Simulation summary

We ran DFT-PBEsol on MgCu₂Ag in Pmmn and found that its magnetic moment is 0.0 μB/atom. When NbPtSi in Pnma is calculated with DFT-r2SCAN, the magnetic moment is 0.0 μB/atom. We ran DFT-r2SCAN on BaRu₂B₂ in Fddd and found that its magnetic moment is 0.0 μB/atom. We ran DFT-r2SCAN on Cs₆LaSc(AsO₄)₄ in Pm and found that its magnetic moment is 0.0 μB/atom. When Cs8Sb2O9 in P-1 is calculated with DFT-r2SCAN, the magnetic moment is 0.0 μB/atom. We ran DFT-r2SCAN on Rb₃Cd₂Cl₂F₅ in I4/mmm and found that its magnetic moment is 0.0 μB/atom. We ran DFT-PBE on KMo₂P₂ in I4/mmm and found that its magnetic moment is 0.0 μB/atom. When HoNiBi2 in P4/nmm is calculated with DFT-r2SCAN (remark: 4f moments left out), the magnetic moment is 0.0 μB/atom. We ran DFT-r2SCAN on Y₂O₂(SO₄) in C2/c and found that its magnetic moment is 0.0 μB/atom. When NaRuAs in P4/nmm is calculated with r2SCAN+rVV10, the magnetic moment is 0.0 μB/atom. We ran r2SCAN+rVV10 on Ra₂Pt in Fm3̄m and found that its magnetic moment is 0.0 μB/atom. We ran DFT-r2SCAN on ZrGa in I4₁/amd and found that its magnetic moment is 0.0 μB/atom. When In₂Zr₄N₃ in P3̄m1 is calculated with DFT-r2SCAN, the magnetic moment is 0.0 μB/atom. When Cd2SbO2(PO4) in Cmc21 is calculated with DFT-r2SCAN, the magnetic moment is 0.0 μB/atom. We ran DFT-r2SCAN on ErNi₂Si₂ in P4/nmm (remark: 4f moments left out) and found that its magnetic moment is 0.0 μB/atom. We ran DFT-r2SCAN on Tb2HfN2S2 in Cmce (remark: 4f moments left out) and found that its magnetic moment is 0.0 μB/atom. We ran DFT-r2SCAN on PrYMg₄ in P4/nmm (remark: 4f moments left out) and found that its magnetic moment is 0.0 μB/atom. When scheelite SrWO₄ is calculated with r2SCAN+rVV10, the magnetic moment is 0.0 μB/atom. When ZrVGe in I4/mmm is calculated with r2SCAN+rVV10, the magnetic moment is 0.0 μB/atom. We ran DFT-r2SCAN on AuBe5-type UNi₅ and found that its magnetic moment is 0.0 μB/atom. We ran r2SCAN+rVV10 on SnGeS₄ in C2/m and found that its magnetic moment is 0.0 μB/atom. When Hg₃MoO₆ in C2 is calculated with r2SCAN+rVV10, the magnetic moment is 0.0 μB/atom. We ran r2SCAN+rVV10 on CsPaO₃ in Fd3̄m and found that its magnetic moment is 0.0 μB/atom. When Ti3IrGa5 in P-62m is calculated with DFT-r2SCAN, the magnetic moment is 0.0 μB/atom. We ran r2SCAN+rVV10 on Pd₃PaSe₄ in P4₂/mmc (remark: the magnetic order is undecided) and found that its magnetic moment is 0.0 μB/atom. We ran r2SCAN+D4 on hexagonal BN and found that its magnetic moment is 0.0 μB/atom. We ran DFT-r2SCAN on Pt₆Sn₂P in P6̄2m and found that its magnetic moment is 0.0 μB/atom. When LaNiSb₂ in P4/nmm is calculated with r2SCAN+rVV10, the magnetic moment is 0.0 μB/atom. When GaAlS₃ in Cmc2₁ is calculated with r2SCAN+rVV10, the magnetic moment is 0.0 μB/atom. We ran DFT-r2SCAN on La2Rh2Ga in C2/c and found that its magnetic moment is 0.0 μB/atom. When Ru2TiSb in I4/mmm is calculated with r2SCAN+rVV10, the magnetic moment is 0.2 μB/atom. We ran r2SCAN+rVV10 on LaPdBi in Pmmn and found that its magnetic moment is 0.0 μB/atom.